amorphous InGaZnO4 (cooled at 270 K/ps), O atom (bonded to 2 In and 2 Zn; to 1 In and 2 Zn without the defect; 1.89 Å from the defect) at an O vacancy (charge 0; the missing O was bonded to 1 In, 1 Ga and 2 Zn; nearest metals Zn at 1.7 Å, Zn at 1.7 Å, Ga at 1.7 Å, In at 2.4 Å and In at 3.4 Å) | LAK on r2SCAN geometries (remark: such values missed their lab check; a learned potential made the glass; includes a lasting rearrangement of the glass) | quadrupole coupling C_Q of ¹⁷O: -1.90 MHz
Co_Al substitution at the (101)[010] STGB in θ-CuAl2, with 1.08 solute atoms per square nanometre | PBEsol + Landauer transport (remark: the same calculation in r2SCAN missed its lab check on pure metals' clean boundaries; a lower structure of the clean boundary exists; what a magnetic solute adds depends strongly on the functional; the functionals differ on the solute's moment; may not be converged; its magnetic state is unsure) | specific resistance of one spin channel alone (spin up): 1.37 fΩ m² | specific resistance of one spin channel alone (spin down): 1.37 fΩ m²
the reaction CCHCH2CCCHCHC* + O* → CCHCHCCCH2CC* + OH* on Ir(211) | harmonic transition-state theory on RPBE//rev-vdW-DF2 | log10 of the forward rate constant in s⁻¹ (200 °C, per site at unit coverages): -7.5 | log10 of the forward rate constant in s⁻¹ (300 °C, per site at unit coverages): -3.9 | log10 of the forward rate constant in s⁻¹ (400 °C, per site at unit coverages): -1.4 | log10 of the backward rate constant in s⁻¹ (300 °C, per site at unit coverages): -7.4
Si-substituted InGaZnO4 (R3m, 25% of the In sublattice, 3.1×10²¹ cm⁻³), crystal with separate Ga and Zn layers, neutral dopants in a periodic supercell, undoped r2SCAN lattice parameters, without SOC | DFT-r2SCAN (remark: not checked against measurements) | shift of the valence band edge on doping (aligned at the host's cores): 0.089 eV | spectral weight kept by the valence band edge: 93 % | share of the valence band edge on Si: 0.0 % | shift of the conduction band edge on doping (aligned at the host's cores): -0.206 eV | spectral weight kept by the conduction band edge: 94 % | share of the conduction band edge on Si: 3.6 %
vanadium on Mo's site in free-standing monolayer MoS2 (2H) under 2% biaxial compression | DFT-HSE06 (remark: a hybrid suits the metal reservoir poorly; not checked against measurements) | formation energy when neutral (from bcc V and bcc Mo): 0.29 eV
AlFI2 on the γ-TiAl(110) surface terminated by Al | rev-vdW-DF2 (remark: some starts fell apart, so it may be short-lived) | zero-point energy change on adsorption: 0.01 eV | net Bader charge on the adsorbate: -1.26 e | work function change on adsorption (one adsorbate per 1.37 nm²): 0.39 eV | highest harmonic wavenumber of the adsorbate: 452 cm-1
Ni single atom on freestanding graphene with a one-hexagon pore whose 6 edge atoms are singly passivated by F | HSE06+rVV10 on r2SCAN+rVV10 geometries (remark: the same calculation in r2SCAN+rVV10 missed its lab check) | energy relative to the free atom (at the transition state for passing through): 0.11 eV | energy relative to an adatom on the pristine sheet (at the transition state for passing through): 0.68 eV
reaction 2/3 Ru3(CO)12(g) + 3/2 Si2H6(g) → Ru2Si3(s) + 8 CO(g) + 9/2 H2(g) | RPBE//rev-vdW-DF2 (remark: this method missed its lab check, putting depositions too far uphill) | electronic reaction energy: 2.33 eV | reaction free energy with each gas at 1 bar (200 °C): -4.73 eV | reaction free energy with each gas at 1 bar (300 °C): -6.06 eV | reaction free energy with each gas at 1 bar (400 °C): -7.39 eV
amorphous multicomponent oxide with In, Ga and Zn cations in a mole ratio of 4:2:3, Zn atom (bonded to 5 O; to 4 O without the defect; 3.52 Å from the defect) at an O vacancy (charge +2; the missing O was bonded to 2 In, 1 Ga and 1 Zn; nearest metals Zn at 1.8 Å, Ga at 2.5 Å, In at 2.6 Å, In at 2.7 Å and Zn at 3.5 Å) | DFT-r2SCAN (remark: not checked against measurements; a learned potential made the glass; the structure isn't a minimum in HSE06; without the cell's charged background, about 0.2 eV higher per unit of positive charge; with the core hole its sign may differ) | initial-state Zn 1s binding-energy shift (relative to its element's mean in the defect-free film): -0.44 eV | initial-state Zn 1s binding-energy shift (relative to the same atom without the defect): -0.80 eV
eta2-CuAl (C2/m) | PBEsol + Boltzmann transport (remark: the same calculation in r2SCAN missed its lab check) | phonon-limited resistivity at 673 K (xx, along a): 14.0 μΩ cm | phonon-limited resistivity at 673 K (yy, along b): 9.66 μΩ cm | phonon-limited resistivity at 673 K (zz): 11.7 μΩ cm | phonon-limited resistivity at 673 K (xz): 1.63 μΩ cm | phonon-limited resistivity at 673 K (averaged over directions): 11.4 μΩ cm
Σ67 (337)[1-10] symmetric tilt grain boundary in rock-salt TiC | r2SCAN + Landauer transport (remark: this method missed its lab check on pure metals' clean boundaries) | specific resistance: 26.3 fΩ m² | mean electron reflection probability: 89.6 % | Landauer conductance per area: 0.03401 ×10¹⁵ S/m²
BeTe (F-43m), 1/6[11-2](111) slip, glide-set slip | HSE06 on r2SCAN geometries (remark: not checked against measurements) | unstable stacking fault energy (relaxed only along the normal): 873 mJ/m² | fault energy after the whole slip (relaxed only along the normal): 27.2 mJ/m²
Ni5Al3 (Cmmm), stoichiometric, a < b | r2SCAN + transition-state theory with r2SCAN vibrations (remark: this method missed its lab check on diffusion in compounds; a lower path may exist) | Arrhenius activation energy at 300 °C of the net-transport (not tracer) diffusivity of Al (along b): 3.69 eV | log10 of the net-transport (not tracer) diffusivity of Al in cm²/s at 100 °C (along b): -49.7 | log10 of the net-transport (not tracer) diffusivity of Al in cm²/s at 300 °C (along b): -32.3 | log10 of the net-transport (not tracer) diffusivity of Al in cm²/s at 400 °C (along b): -27.5 | prefactor of the net-transport (not tracer) diffusivity of Al (along b): 1 cm²/s | activation volume of the net-transport (not tracer) diffusivity of Al (along b): 0.82 atomic volumes
hcp-Ru STGB (11-22)[1-100] with B solute, Ru-site substitution, d = 1.2 Å from the GB plane, GB area per solute 0.95 nm² | DFT-r2SCAN (remark: this method missed its lab check) | segregation energy from an interstitial site in bulk Ru (negative if bound): 0.43 eV
orthorhombic Pca2_1 Hf0.5Zr0.5O2 with Gd and Ga on 3.12% and 3.12% of the cation sites and compensating V_O on 1.56% of the O sites, stress-free, single Hf15Zr15GdGaO63 special quasirandom structure, collective polarization reversal through the Pbcm intermediate with oxygen crossing the cation planes | r2SCAN+rVV10 | mean travel of the anions relative to the cations: 0.719 Å | effective charge of an anion over its travel: -2.02 e
4H-SiC (P63mc), interstitial H next to interstitial H, 4H polytype, charge 0 | DFT-r2SCAN | Bader charge of Si (mean over 3 atoms 2.0 Å from the defect's centre): 2.71 e | Bader charge of C (mean over 2 atoms 2.1 Å from the defect's centre): -2.69 e | Bader charge of C (one atom 2.2 Å from the defect's centre): -2.69 e | Bader charge of C (mean over 3 atoms 2.3 Å from the defect's centre): -2.69 e | Bader charge of Si (mean over 3 atoms 2.5 Å from the defect's centre): 2.72 e | Bader charge of Si (mean over 2 atoms 3.7 Å from the defect's centre): 2.74 e